Simulation summary

When Rn (P63/mmc) is calculated with LDA, the reciprocal of the direction-averaged inverse hole effective mass is 0.833 m_e.
When LaInSe2 (R3m) is calculated with MGGAC, the reciprocal of the direction-averaged inverse hole effective mass is 0.371 m_e.